| Crystal | Case | Functional | Remark | Saddle-point energy relative to the neutral dangling bond and H2O at infinite separation [eV] |
|---|---|---|---|---|
| silicon dangling bond backed by two Si and one O near the interface of SiO2 on Si0.75Ge0.25(001) biaxially strained to Si | 0.7 Å into the Si0.75Ge0.25 from interface 2, total charge 0, reaction: Si• + H2O → Si-OH + H | r2SCAN+rVV10 | one path at one site in one model; the bonds that change differ from those named; the released atom ends up bonded, not free; only one step of a longer route, starting from an intermediate; not checked against measurements | 0.59 |
| a Si dangling bond (backed by two Si and one O) near the interface of HfO2 on Si(001) | 0.4 Å into the Si from interface 1, the upper (001) face of Si against HfO2, total charge 0, reaction: Si• + H2O → Si-OH + H | RPBE | one path at one site in one model; the released atom ends up bonded, not free; HSE06 and r2SCAN have different tops; not checked against measurements | 1.52 |